DFT results

crystal; symmetry; system; method; remark; result
germanium; -; substitutional N (N_{Ge}), minimum-energy configuration at every charge state; DD-r²SCAN; -; "lowest diagonal component of the elastic dipole tensor in its principal axes, for charge state -1 and a Fermi level at the valence band edge (positive if it swells the crystal) -15.1 eV; intermediate principal value of the force dipole tensor (elastic dipole, positive for dilation of the crystal) in the -1 charge state, EF at the valence band top -15.1 eV; highest elastic dipole principal value for the defect with charge -1, Fermi level at the top of the valence band (expansion positive) 4.1 eV"
gaseous MoCl2(NMe2); -; name: dichloro(dimethylamido)molybdenum; CCSD(T)//ωB97X-D3(BJ); not checked against measurements; "vertical ionization potential 8.07 eV; adiabatic ionization energy 7.65 eV; vertical EA 0.88 eV; adiabatic electron affinity (AEA) 1.30 eV"
silicon dangling bond back-bonded to three carbon atoms near the interface of Al2O3 with the (0001) face of 4H-SiC; -; 0.9 Å into the 4H-SiC from interface 1, the Si face, (0001), of 4H-SiC against Al2O3, total charge +1, reaction: among the atoms of Si-H + H in a bond of the channel, a step that breaks C-H, Si-H and Al-O and forms O-H; r²SCAN; "one path at one site in one model; not checked against measurements"; reaction energy -1.50 eV
an O vacancy holding one H in amorphous In-Ga-Zn oxide (In:Ga:Zn = 2:1:1); -; mean over 4 sites with 3 In + 1 Zn around the site; HSE; "a learned potential made the glass; not checked against measurements"; min. single-hop energy barrier for hydroxyl formation from H bound to metal, charge state +1 1.19 eV
hexagonal La2O3; P-3m1; K migration by the interstitial mechanism, path: the lowest for long-range travel within one plane, charge +1; HSE; not checked against measurements; "lowest principal value of the migration dipole tensor, P_saddle − ⟨P_ground⟩ with the ground state averaged over its orientations (positive when it dilates the lattice) -1.5 eV; middle eigenvalue of ΔP = P_saddle − ⟨P_ground state⟩, with ⟨ ⟩ the average over orientations (positive for lattice expansion) 5.1 eV; ΔP_max, largest principal elastic dipole of the transition state after subtracting the orientation-averaged ground-state dipole (positive for dilatation of the crystal) 25.0 eV"
the gas-phase reaction GaCl2(OiPr) → GaHCl2 + Me2CO; -; -; ωB97M(2)//PBE0-D3(BJ); not checked against measurements; single-step enthalpy barrier at 298 K 120.7 kJ mol⁻¹
elemental silicon; -; Pt–H defect pair (Pt_{Si}–H_{i}), charge 0, Cs symmetry, local vibrational mode: the 3rd highest of 3, a bend or wag of H across its bond to Pt; r²SCAN; -; harmonic isotope shift for ²⁸Si → ³⁰Si at a nearby Si atom -0.6 1/cm
P + Nb system (two neutral atoms in free space); -; lowest state found, referenced to the free atoms; scalar-relativistic Hartree-Fock; not checked against measurements; "interaction energy at a separation of 0.5 Å 1179.9 eV; interaction energy at a separation of 0.6 Å 671.8 eV; interaction energy at a separation of 0.7 Å 417.1 eV; interaction energy at a separation of 0.8 Å 271.5 eV; interaction energy at a separation of 0.9 Å 178.3 eV; interaction energy at a separation of 1 Å 116.0 eV"
gas-phase dissociative ionization e⁻ + SiF2(OiPr) → SiF(OiPr) + F⁺ + 2 e⁻; -; -; B2GP-PLYP-D3(BJ)//ωB97X-D3(BJ); not checked against measurements; thermodynamic threshold energy at 0 K 21.87 eV
amorphous indium gallium zinc oxide with an atomic ratio of In:Ga:Zn = 1:3:6; -; O atom (neighbours Ga at 1.89 Å (which has 4 O), Ga at 1.91 Å (4 O), Zn at 2.06 Å (5 O), Zn at 2.11 Å (4 O)), pristine structure from quench run 1; HSE06 ΔSCF on r²SCAN geometries; "not checked against measurements; a learned potential made the glass"; O 1s core-level shift (CLS) from the mean O binding energy in the pristine film 0.60 eV
cubic aluminium; Fm-3m; pure shear stress on the (001) plane in the [100] direction; r²SCAN; "not checked against measurements; in r2SCAN an instability sets in before the peak"; shear strain (engineering) at peak stress 17.5 %
a-InGaZnO4 at a low density of 5.24 g/cm³; -; "Zn atom (bonded to 5 O; 3.39 Å from the defect) at interstitial H (charge -1; as H on metal; nearest metals In at 1.8 Å, In at 2.8 Å, Ga at 3.0 Å, Zn at 3.2 Å and In at 3.3 Å)"; LAK on r²SCAN geometries; "such values missed their lab check; a learned potential made the glass; usually not the lowest form at this charge; includes a lasting rearrangement of the glass; the sign means little, as η is near 1"; ⁶⁷Zn NMR quadrupolar coupling parameter C_Q -6.4 MHz
gaseous SiF3(NH2); -; name: aminotrifluorosilane; PBE0-D3(BJ)//ωB97X-D3(BJ); "not checked against measurements; the ion is at best metastable; a dipole-bound anion wouldn't show in this basis"; adiabatic electron affinity (AEA) -0.70 eV
dissociative electron attachment to gas-phase SCl producing S⁻ and Cl; -; -; CCSD(T)//ωB97X-D3(BJ); not checked against measurements; thermodynamic threshold energy at 0 K 0.77 eV
bare Cu(111); -; "reaction Ru(EtCp)2 → C14H17Ru* + H* (by C-H scission; Ru(EtCp)2 = bis(ethylcyclopentadienyl)ruthenium) at a full inhibitor layer of aniline (bound by aniline → C6H6N* + ½ H2; 5.4 per nm²), less one molecule per cell,, 1.48 nm² cell"; r²SCAN+rVV10; -; "q_Bader of the reacting C atom at the transition state -0.16 e; q_Bader of the reacting H atom at the transition state -0.14 e"
pristine (100) surface of TiN; -; "reaction [C2H3O2]* + Ru(dmbd)(CO)3 → [C2H3O2]Ru(dmbd)(CO)2* + CO (Ru(dmbd)(CO)3 = tricarbonyl(2,3-dimethylbutadiene)ruthenium) at a full inhibitor layer of acetic acid (bound by AcOH → C2H3O2* + ½ H2; 5.6 per nm²), 10 Pa gas pressure, 1.78 nm² cell"; transition-state theory on optB88-vdW//r²SCAN+rVV10; "not checked against measurements; from a constrained structure, not a true saddle; its electronic state is in doubt; the final products' energy is unknown; with estimated vibrations"; "base-10 logarithm of the per-site net rate in s⁻¹ at 150 °C, assuming no competing reactions -47.5; base-10 logarithm of the per-site net rate in s⁻¹ at 250 °C, assuming no competing reactions -39.1; base-10 logarithm of the per-site net rate in s⁻¹ at 350 °C, assuming no competing reactions -33.4"
aluminum and tantalum co-doped tetragonal-phase Hf0.5Zr0.5O2 (P42/nmc), at 12.5% and 12.5% of cation sites, respectively; -; cell and ions relaxed to zero stress, single Hf12Zr12Al4Ta4O64 SQS cell; HSE; "the same calculation in r2SCAN+rVV10 missed its lab check; the tetragonal cell is distorted, and is tetragonal only on average"; "direction-averaged clamped-strain static permittivity 23.5; smallest principal component of the clamped static dielectric tensor 16.4; median principal value of the static relative permittivity tensor, constant strain 22.9; maximum principal static dielectric constant, strain-clamped 31.3"
AlMe3 adsorbed on bare rutile SnO2(110); -; coverage 0.78 per nm², intact; r²SCAN+rVV10; "the gap nearly closes, so it's sensitive to the cell and method; at best metastable, as a reacted form is lower in r2SCAN+rVV10"; "Q_Bader(adsorbate), net 0.24 e; adsorption-induced vacuum level shift -0.06 eV"
amorphous HfOF2; -; reaction Hf* + F* + Hhfac(g) → Hf(hfac)* + HF(g) at a top Hf atom (originally bonded to 6 F), 1.39 nm² cell; rev-vdW-DF2//r²SCAN+rVV10; "not checked against measurements; a state may be metastable; one site of one small amorphous model"; ligand uptake energy (negative = exothermic) -0.14 eV
gas-phase reaction GaH2(NMe2) → GaH + HNMe2; -; -; PBE0-D3(BJ); -; "absolute value of the TS imaginary frequency 1374 1/cm; d(Ga-H) of the breaking bond in the transition state 1.631 Å; d(Ga-N) of the breaking bond in the transition state 2.011 Å; dTS(N-H), forming bond 1.548 Å"
bare Pd(111); -; etch step CH3Cl(g) → CH3 (on 1 Pd) + Cl (on 3 Pd) (CH3Cl breaking its C-Cl bond), 1.05 nm² cell; transition-state theory on r²SCAN+rVV10; "not checked against measurements; r2SCAN+rVV10's magnetism here may be an artefact"; "log10 of the reaction rate per free site (s⁻¹) from the gas at 1 Torr and 250 °C 2.7; log10 of the reaction rate per free site (s⁻¹) from the gas at 1 Torr and 600 °C 3.4; log10(k/s⁻¹) from the adsorbed state at 25 °C 1.3; log10(k/s⁻¹) from the adsorbed state at 250 °C 6.5; log10(k/s⁻¹) from the adsorbed state at 600 °C 9.4"
Ru (0001), bare; -; "tetrakis(dimethylamido)hafnium adsorbed on a full inhibitor layer of C6H6 (bound by C6H6 → C6H6*; 2.5 per nm²), less one molecule per cell,, surface cell area 1.57 nm²"; r²SCAN+rVV10; the inhibitors move aside, over an unknown barrier; "shortest distance from the molecule's Hf to the surface's Ru 3.38 Å; shortest distance from the molecule's N to the surface's Ru 2.21 Å; precursor Hf height relative to the top of the undisturbed layer (highest heavy atom) 1.2 Å; net molecular charge in the adsorbed state (Bader partitioning) 0.00 e"
splitting of CH3N(CH)CH2* into CH3NCH* + CH2* on the mixed aluminum/iridium-terminated IrAl(110) surface; -; -; optB88-vdW//rev-vdW-DF2; not checked against measurements; ΔEr (each adsorbed species calculated separately) 0.38 eV
non-crystalline Nb2O5; -; one He atom, lowest-energy site in one cell, centered 2.65 Å from the nearest atom of the pristine glass, shortest contact He–O 2.68 Å; PBE0-D3(BJ) on r²SCAN+rVV10 geometries; "not checked against measurements; a learned potential made the glass"; E_sol (vs. free gas, < 0 if bound) 0.01 eV